First-principles data

Within HSE06, a neutral Au interstitial (Auᵢ) in FrAuSe in Cmcm (24-atom host supercell) is found to have a calculated largest gap near E_F of 1.435 eV and a calculated energy gap between occupied and unoccupied states of 0.000 eV.
A neutral Sb-on-Al antisite (SbAl) in Al₂BiSbO₈ in Cmmm (24-atom host supercell) was studied in BEEF-vdW (remark: doubtful), where its calculated largest gap near E_F equals 0.505 eV.
Within HSE06, huntite CaMg₃C₄O₁₂ is found to have a calculated largest gap near E_F of 7.047 eV and a calculated energy gap between occupied and unoccupied states of 7.047 eV.
TiPt₂S₃Se₃ in Cm was studied in HSE06+D3(BJ), where its calculated largest gap near E_F equals 1.154 eV and its calculated energy gap between occupied and unoccupied states equals 1.154 eV.
Ge substituting for Pb (site 2 of 2) in PbTiO3 in C2/c (1 in 8) was studied in RS-DDH, where its calculated largest gap near E_F equals 4.068 eV and its calculated energy gap between occupied and unoccupied states equals 4.068 eV.
GaAl₅As₃Sb₃ in P3m1 was studied in HSE06, where its calculated largest gap near E_F equals 0.757 eV and its calculated energy gap between occupied and unoccupied states equals 0.757 eV.
Within LDA, Bi at the Te position (BiTe) (site 2 of 3) in Ge₇SSe₃Te₃ in Cm (substitution level 1/12) is found to have a calculated largest gap near E_F of 0.256 eV and a calculated energy gap between occupied and unoccupied states of 0.000 eV.
Within HISS, Cl at the Br position (ClBr) in a sheet of ZrS₂Br₂ (with 6.25% chlorine) is found to have a calculated largest gap near E_F of 2.917 eV and a calculated energy gap between occupied and unoccupied states of 2.917 eV.